[LDA (VWN)] Fe2Mn in Fmmm, #69, +1.6% biaxial strain in the (001) plane: magnetic moment = 1.62 μB/atom
[HISS] Ac2FeNaO6 in Fm-3m, #225 (remark: not the ground state): magnetic moment = 0.30 μB/atom
[DFT (r2SCAN)] Y2Ni3MnGe4 in P-4m2: magnetic moment = 0.36 μB/atom
[DFT (r2SCAN)] BeFe2Si in Fm-3m, #225: magnetic moment = 0.33 μB/atom
[optPBE-vdW] SrCrO2 in P4/mmm, -1% biaxial strain in the (100) plane: magnetic moment = 0.00 μB/atom
[DFT-PBEsol] Cr3Ge in Fm-3m, #225: magnetic moment = 0.45 μB/atom
[DFT-PBEsol] GaMnNi2 in I4/mmm, #139, at 10 GPa: magnetic moment = 0.99 μB/atom [experimental value: GaMnNi2 (Fm-3m) at ambient pressure: saturation moment per atom = 1.05 μB]
[hybrid DFT (HSE06)] H6MgMn in P312, #149 (remark: not the ground state): magnetic moment = 0.38 μB/atom
[DFT-PBEsol] HfFe4Al in F-43m, spins up-up-down-down: magnetic moment = 0.00 μB/atom
[DFT (LDA)] Co8Cr in I4/mmm, #139 (remark: doubtful): magnetic moment = 0.86 μB/atom
[r2SCAN+SOC] BrCoLaNb2O7 in P4/mmm, #123, +0.75% biaxial strain in the (001) plane: magnetic moment = 0.25 μB/atom
[DFT-PBEsol] HgMn3Se3Te in P3m1, #156 (remark: not the ground state): magnetic moment = 1.86 μB/atom